La$_2$Ni$_2$O$_5$(1 1 0) (P4$_2$/m, #84), 9.3 Å film by r2SCAN+rVV10 → CBM depth below vacuum 1.7 eV
K2CdSbH (P21/m), (010) surface, 7.2 Å film by mBEEF → CBM depth below vacuum 2.0 eV
Bi2SO6 (C2/c), (001) surface, 15.6 Å film by HISS → CBM depth below vacuum 2.1 eV
Al$_2$SbBi(1 1 0) (I$\bar{4}$2d, #122), 8.8 Å film by sX-LDA → CBM depth below vacuum 4.1 eV
Sr$_2$ZnNAs(1 0 0) (P2$_1$/m, #11), 6.5 Å film by TM → CBM depth below vacuum 1.8 eV
InAl$_2$P$_2$Sb(1 0 0) (I$\bar{4}$m2, #119), 6.2 Å film by LAK → CBM depth below vacuum 4.7 eV
Pb$_2$SnSeTe$_2$(11$\bar{2}$0) (P3m1, #156), 8.9 Å film by HSE06 → CBM depth below vacuum 3.6 eV
Hf$_2$Pt$_2$S$_3$Se$_5$, neutral Se vacancy defect ($\mathrm{Vac_{Se}}$) (site 2 of 3) in a sheet, 36-atom cell by HISS (remark: doubtful) → CBM depth below vacuum 4.7 eV
GeSiN$_2$O(0 1 0) (Cc, #9), 11.3 Å film by LDA → CBM depth below vacuum 4.4 eV
potassium orthovanadate(1 0 0) (I$\bar{4}$2m, #121), 13.9 Å film by r²SCAN → CBM depth below vacuum 1.5 eV
TlInSe, (100) film, about 11 Å thick (on the ordered crystal's own axes), with K for the outermost Tl by vdW-DF2 → CBM depth below vacuum 1.7 eV
Sc$_4$GeTe$_4$(1 1 0) (C2/m, #12), 15.1 Å film by LDA → CBM depth below vacuum 4.5 eV
CuAsSe$_2$(1 0 0) (Pna2$_1$, #33), 11.4 Å film by EV93 (remark: doubtful: the cell's symmetry or starting geometry may have kept it from a lower structure) → CBM depth below vacuum 4.0 eV
lithium hexafluoroplumbate(11$\bar{2}$0) (P$\bar{3}$1m, #162), 5.0 Å film by r²SCAN → CBM depth below vacuum 5.9 eV
Ga2SeS, I substituting for Se in a sheet, 1 in 8 by PBEsol (remark: doubtful) → CBM depth below vacuum 4.2 eV
AgTlI$_2$(1 0 1) (I4/mcm, #140), 11.1 Å film by sX-LDA → CBM depth below vacuum 3.7 eV
SrTiN$_2$(1 0 0) (P4/nmm, #129), 9.6 Å film by HSE06 → CBM depth below vacuum 1.4 eV
BaGdO$_3$(10$\bar{1}$0) (R$\bar{3}$c, #167), 3.6 Å film by HSE06 (remark: doubtful: the cells may differ in a second way, such as a distortion that only some of them made, so their differences needn't come from the stated change) → CBM depth below vacuum 4.0 eV
KBa2BiO5 (Immm), (100) surface, 8.6 Å film by vdW-DF3-opt2 → CBM depth below vacuum 2.8 eV
Pb$_2$SnS$_2$Se(11$\bar{2}$0) (P$\bar{3}$m1, #164), 8.4 Å film by HSE06 → CBM depth below vacuum 3.2 eV
LuBiO4 (P21/c), (001) surface, 7.6 Å film by HSE06 → CBM depth below vacuum 5.5 eV
SnGe$_2$Se$_2$Te(0 1 0) (Cmc2$_1$, #36), 9.1 Å film by N12-SX → CBM depth below vacuum 3.4 eV
Mg$_2$CdO$_3$(0 1 0) (Cc, #9), 15.1 Å film by HSE06 → CBM depth below vacuum 3.2 eV
Tl$_2$Cu$_2$HfSe$_4$(0 1 0) (C2/m, #12), 5.8 Å film by HISS+SOC → CBM depth below vacuum 3.4 eV